Computed values

MgZn4S4Se (space group R3m), +2.4% biaxial strain in the (0001) plane | PET-MAD-S 1.6 (machine-learned potential) | volume: 21.5 Å³/atom
WTe2, sheet | PBE | mean in-plane Young's modulus of the sheet: 85.40 N/m
Ti₂GeSi₃ (space group C222), ε_[001] = +0.75%, uniaxial | PBE (remark: doubtful: the average over energy may be far from the value at the Fermi level itself, and can even change the other way) | density of states within about 0.4 eV of the Fermi level: 0.373 states/eV per atom
WLa₂O₆ (space group I4̄2m), (001) in-plane biaxial strain of +1% | CHGNet 0.3.0 (machine-learned potential) | energy relative to the unstrained cell: 1.124 meV/atom | mean in-plane stress, positive in tension: 1.036 GPa